Computed values

* a-InGaZnO4 (cooling rate 270 K/ps), In atom (neighbours O at 2.14, 2.14, 2.16, 2.18 and 2.24 Å; nearest metal Zn at 3.08 Å; 2.29 Å from the defect) at an O vacancy (charge +1; the missing O was bonded to 2 In, 1 Ga and 1 Zn; nearest metals Ga at 1.9 Å, Zn at 2.0 Å, In at 2.2 Å, In at 2.3 Å and Ga at 3.7 Å): HSE06 on r²SCAN geometries (remark: a learned potential made the glass; it may ionize in a larger cell; this form is never the stable one in HSE06) integrated s spin density within the atom's PAW sphere 0.034 electrons, p component of the local spin magnetization in the PAW sphere 0.009 electrons, d-orbital spin population in the atom's PAW sphere 0.003 electrons